r²SCAN+rVV10 predicts that the reaction Hf(OiPr)4 → Hf(OiPr)3* + OiPr* (Hf(OiPr)4 = tetraisopropoxohafnium) at a full inhibitor layer of acetylacetone (enol) (bound by Hacac → C5H7O2* + ½ H2; 2.7 per nm²) on pristine Cu(111) (simulation cell cross-section 1.48 nm²) (remark: an unconfirmed saddle; the inhibitors move aside, over an unknown barrier) has a QTAIM charge of the reacting Cu atom at the transition state of 0.25 e, a QTAIM charge of the reacting Hf atom at the transition state of 2.71 e and a QTAIM charge of the reacting O atom at the transition state of -1.13 e.